Computed values

compound; space group; case; theory; result
Mo2Ga2C; P6_3/mmc; point defect Sn_Ga, 1 in 16; r2SCAN+D3(BJ)-ATM; average DOS within approximately ±0.4 eV of the Fermi level 0.387 states/eV per atom
theta-CuGa2; -; point defect Zn_Cu, 1 in 8; DFT (PBEsol); average DOS within approximately ±0.4 eV of the Fermi level 0.266 states/eV per atom
Ti2PdSi2; C2/m; neutral Pd-on-Ti antisite (site 1 of 2), 30-atom cell; DFT (PBEsol); average DOS within approximately ±0.4 eV of the Fermi level 0.575 states/eV per atom
In3Se4; P-43m; -; DFT (PBEsol); average DOS within approximately ±0.4 eV of the Fermi level 0.371 states/eV per atom
TiCuNi4; R3m; -; DFT-LDA; "average DOS within approximately ±0.4 eV of the Fermi level 1.050 states/eV per atom; mixing energy relative to TiCu5 and TiNi5 in the F-43m structure 0.994 meV atom⁻¹"
Sc3Hf5N8; R-3m; -; HSE06 hybrid DFT; average DOS within approximately ±0.4 eV of the Fermi level 0.214 states/eV per atom
ordered ScRu2Ga0.5Al0.5; P4/mmm; point defect Sn_Ga, 1 in 4; MVS; average DOS within approximately ±0.4 eV of the Fermi level 0.963 states/eV per atom
HfNi2ZnAl4; I4/mmm; point defect Ni_Zn (q = 0), 32-atom cell; DFT (PBEsol); average DOS within approximately ±0.4 eV of the Fermi level 0.450 states/eV per atom
V3W2Al; P4/mmm; -; optB86b-vdW; average DOS within approximately ±0.4 eV of the Fermi level 0.869 states/eV per atom
ScHfMo4; F-43m; point defect W_Mo, 1 in 16; r2SCAN+SOC; average DOS within approximately ±0.4 eV of the Fermi level 0.783 states/eV per atom
TiTa3NbC4; Cm; -; HSE06 hybrid DFT; average DOS within approximately ±0.4 eV of the Fermi level 0.305 states/eV per atom
Pt5Sn2; P4/mmm; point defect Pd_Pt (12-fold site), 1 in 20; HSE06 hybrid DFT; average DOS within approximately ±0.4 eV of the Fermi level 0.182 states/eV per atom